DFT results

Compound, Case, Method, Remark, Result
reconstructed amorphous Al2O3 with F, "recoil ejection of AlF from the surface, outward kick normal to the surface on all of AlF including shared ligands, 3 Al-O and 1 F-Al bonds to the surface, Al 2.74 Å below the highest atom, A = 1.11 nm², T = 0 K", HSE06 on r2SCAN geometries, not checked against measurements; a learned potential made the glass, "unrelaxed binding energy of AlF (cost of removal as a neutral unit, all atoms fixed) 12.93 eV"
InGaZnO4 (amorphous), "Zn atom (bonded to 4 O; 3.09 Å from the defect) at an O vacancy with one H 2.4 Å away (charge -1; as H on metal; the missing O was bonded to 3 In and 1 Ga; the metals nearest to the vacant site are Ga at 1.4 Å, In at 1.9 Å, In at 2.1 Å, In at 2.5 Å and Ga at 3.4 Å)", HSE06 on r2SCAN geometries, "such values missed their lab check; a learned potential made the glass; it may ionize in a larger cell; metals trap two of the electrons, and in HSE06 such forms are almost never as stable as charge +1", ⁶⁷Zn NMR quadrupolar coupling parameter C_Q -18.0 MHz
a-Ga-Zn-O (cation ratio Ga:Zn = 1:1), "O atom (bonded to 1 Ga and 2 Zn at 1.84 to 1.92 Å), quenched, defect-free, sample ID 6", HSE06 on r2SCAN geometries, such values missed their lab check; a learned potential made the glass, nuclear quadrupole coupling constant C_Q of ¹⁷O 5.16 MHz
wurtzite-structure ZnO with 8.33% of its cation sites occupied by Be, "(0001) film, +3% epitaxial strain, one Zn44Be4O48 SQS supercell", DFT (PBEsol), not checked against measurements, kt² 14.1 %
magnesium monoxide (MgO), "N–Li complex (N_O–Li_Mg), charge +1, spin 1/2, about C1 symmetry, nucleus: O with 6 Mg at 2.09 to 2.16 Å, 2.77 Å from the atom with the most spin", hybrid DFT (HSE06), "this charge is never the stable one; the sign means little, as η is near 1", electric quadrupole interaction constant eQV_zz/h of O-17 -0.71 MHz; ηQ 0.91
Si(001) with an overlayer of SiO2, O atom (bonded to 2 Si at 1.62 to 1.65 Å with an angle of 129°; 1.5 Å from the defect's centre; 1.9 Å into the amorphous SiO2 from the interface) at a regular Si-Si bond with added 2 H (charge 0; 1.2 Å into the amorphous SiO2 from the interface) in a stack, hybrid DFT (HSE06), one small model of the interface, ground-state intrinsic atomic orbital charge q_IAO of O -0.92 e
cleavage of the Si–Cl bond in the Si(SiH3)3–Cl cluster model of halogen-etched silicon by OH⁻ in aqueous solution, "1 additional explicit water molecule(s), etchant 1 mol/L, direct mechanism without adduct", ωB97M-V/C-PCM//B3LYP-D4, "this method missed its lab check; the change with temperature is unreliable; rough, as its top isn't a saddle; with so few waters the barrier may be far off", log10 of the pseudo-first-order Eyring rate constant per bond in s⁻¹ at 80 °C and 1 mol/L etchant 7.3
H2O on MeCp-covered Ir(111) (MeCp coverage 1.9 nm⁻²), in-plane cell area 1.61 nm², r2SCAN+rVV10//rev-vdW-DF2, the same calculation in rev-vdW-DF2 missed its lab check on clean surfaces, binding energy to the surface (negative if bound) -0.50 eV